{"compound": "fluorinated monoclinic ZrO2(-111), with 18.0 F per nm²", "system": "reaction Zr(OCH3)3* + F* → Zr vacancy + ZrF(OCH3)3(g) at a top Zr atom (originally bonded to 6 F; already out on the surface, 6.4 Å from its lattice site), in a rebuilt form of the surface, 1.33 nm² cell", "method": "r2SCAN+rVV10", "remark": "not checked against measurements; includes a rearrangement of the surface; the surface has many rebuilt forms, and lower ones may exist; the surface is metastable, as it has a lower form", "desorption energy of the etch product [eV]": 3.63}
{"compound": "α-AlF3(11-20)", "system": "reaction AlI* + 2 F* → Al vacancy + AlF2I(g) at a top Al atom (originally bonded to 5 F), 1.39 nm² cell", "method": "HSE06-D3(BJ)//r2SCAN+rVV10", "remark": "not checked against measurements", "desorption energy of the etch product [eV]": 3.94}